Simulation summary

Within r2SCAN+U, Ba3CaMo2O9 in C2 (at T = 300 K) is found to have a cubic force at classical thermal amplitudes (% of harmonic) of 17, a percentage contribution of four-phonon processes to the scattering of heat-carrying phonons of 10 and a percentage contribution of tunneling to thermal conductivity of 20.
Within DFT-r2SCAN, AgAuF4 in I4/mcm (at 300 K) is found to have a cubic force at classical thermal amplitudes (% of harmonic) of 20, a percentage contribution of four-phonon processes to the scattering of heat-carrying phonons of 20 and a percentage contribution of tunneling to thermal conductivity of 19.
TiSnGeO6 in P-31c (at T = 600 K) was studied in DFT-r2SCAN, where its cubic force at classical thermal amplitudes (% of harmonic) equals 18, its percentage contribution of four-phonon processes to the scattering of heat-carrying phonons equals 5 and its percentage contribution of tunneling to thermal conductivity equals 12.
Within DFT-r2SCAN, double perovskite Sr2YOsO6 (at T = 600 K) is found to have a cubic force at classical thermal amplitudes (% of harmonic) of 21, a percentage contribution of four-phonon processes to the scattering of heat-carrying phonons of 16 and a percentage contribution of tunneling to thermal conductivity of 27.
Within r2SCAN+rVV10, La3BiS6 in R-3 (at T = 300 K) is found to have a cubic force at classical thermal amplitudes (% of harmonic) of 19, a percentage contribution of four-phonon processes to the scattering of heat-carrying phonons of 5 and a percentage contribution of tunneling to thermal conductivity of 9.
CrGeTe3 (CGT) in R-3 (at T = 300 K) was studied in r2SCAN+rVV10, where its cubic force at classical thermal amplitudes (% of harmonic) equals 17, its percentage contribution of four-phonon processes to the scattering of heat-carrying phonons equals 6 and its percentage contribution of tunneling to thermal conductivity equals 1.
CaSO4 in P6222 (at 300 K) was studied in DFT-r2SCAN, where its cubic force at classical thermal amplitudes (% of harmonic) equals 13, its percentage contribution of four-phonon processes to the scattering of heat-carrying phonons equals 16 and its percentage contribution of tunneling to thermal conductivity equals 16.
Within r2SCAN+rVV10, CaMg2Bi2 in P-3m1 (at T = 300 K) is found to have a cubic force at classical thermal amplitudes (% of harmonic) of 21, a percentage contribution of four-phonon processes to the scattering of heat-carrying phonons of 12 and a percentage contribution of tunneling to thermal conductivity of 1.
ordered Mg0.5Zn0.5S in Cm (at T = 300 K) was studied in DFT-r2SCAN, where its cubic force at classical thermal amplitudes (% of harmonic) equals 21, its percentage contribution of four-phonon processes to the scattering of heat-carrying phonons equals 8 and its percentage contribution of tunneling to thermal conductivity equals 1.
Within r2SCAN+U, In2CrVO6 in R3 (at 600 K) is found to have a cubic force at classical thermal amplitudes (% of harmonic) of 22, a percentage contribution of four-phonon processes to the scattering of heat-carrying phonons of 8 and a percentage contribution of tunneling to thermal conductivity of 12.
Ba6Sc2W3O18 in R-3m (at T = 600 K) was studied in DFT-r2SCAN, where its cubic force at classical thermal amplitudes (% of harmonic) equals 23, its percentage contribution of four-phonon processes to the scattering of heat-carrying phonons equals 14 and its percentage contribution of tunneling to thermal conductivity equals 32.
Li2CrF6 in P21/c (at T = 300 K) was studied in r2SCAN+U, where its cubic force at classical thermal amplitudes (% of harmonic) equals 20, its percentage contribution of four-phonon processes to the scattering of heat-carrying phonons equals 13 and its percentage contribution of tunneling to thermal conductivity equals 20.
ordered Hf0.5Zr0.5O2 in I41md (at T = 300 K) was studied in DFT-r2SCAN, where its cubic force at classical thermal amplitudes (% of harmonic) equals 12, its percentage contribution of four-phonon processes to the scattering of heat-carrying phonons equals 11 and its percentage contribution of tunneling to thermal conductivity equals 38.
LiCrS2 in P-3m1 (at T = 600 K) was studied in DFT-r2SCAN, where its cubic force at classical thermal amplitudes (% of harmonic) equals 23, its percentage contribution of four-phonon processes to the scattering of heat-carrying phonons equals 24 and its percentage contribution of tunneling to thermal conductivity equals 7.
RbTaWO6 in Ima2 (at 300 K) was studied in DFT-r2SCAN, where its cubic force at classical thermal amplitudes (% of harmonic) equals 15, its percentage contribution of four-phonon processes to the scattering of heat-carrying phonons equals 16 and its percentage contribution of tunneling to thermal conductivity equals 26.
Within r2SCAN+rVV10, Sr2ScGaSe5 in Cmc21 (at T = 300 K) is found to have a cubic force at classical thermal amplitudes (% of harmonic) of 20, a percentage contribution of four-phonon processes to the scattering of heat-carrying phonons of 8 and a percentage contribution of tunneling to thermal conductivity of 9.